compound & symmetry & case & experiment & functional & remark & result \\
\hline
PtNi$_{6}$ & C2/m & collinear AFM, moments changing sign from one (010) plane to the next & - & GGA-PBEsol & - & largest spin moment on one atom 0.000 μB; energy relative to the ferromagnetic start 44.50 meV per Ni atom \\
Cu$_{2}$FeF$_{6}$ & P4$_{2}$/mnm & - & - & r²SCAN & - & largest spin moment on one atom 4.170 μB \\
LiMnSnO$_{4}$ & Pmc2$_{1}$ & moments aligned ferromagnetically & - & revTPSS & - & largest spin moment on one atom 3.681 μB \\
La2ScFeO6 & P4/mmm & at 3 GPa & - & GGA-PBE & doubtful & largest spin moment on one atom 2.105 μB \\
Cr$_{2}$OSeBr$_{2}$ & Pmm2 & with the lattice vectors of Cr$_{2}$OSBr$_{2}$ & - & GGA-PBE & - & largest spin moment on one atom 3.403 μB \\
Ba$_{4}$EuHf$_{4}$S$_{13}$ & I4/mmm & - & - & PBE+U & - & largest spin moment on one atom 6.740 μB \\
α-CoSO$_{4}$ & - & collinear AFM, moments changing sign from one (001) plane to the next & CoSO4 (CrVO4 type, Cmcm): ordered moment = 3.3 μB (for Co) & r²SCAN & - & largest spin moment on one atom 2.721 μB \\
Mn2SeSO8 & Amm2 & -1% biaxial strain in the (001) plane & - & PBE+U & - & largest spin moment on one atom 4.672 μB \\
Na$_{2}$Mn$_{2}$Ge$_{2}$O$_{7}$ & P$\bar{3}$1m & - & - & r²SCAN & - & largest spin moment on one atom 4.530 μB \\
Sr3MnNiO6 & C2/c & - & - & PBE+U & - & largest spin moment on one atom 3.850 μB \\
InCrF4 & P-43m & - & - & GGA-PBEsol & doubtful & largest spin moment on one atom 2.296 μB \\
cubic LaCoO3 & Pm-3m & at 2.5 GPa & - & WC & doubtful & largest spin moment on one atom 1.369 μB \\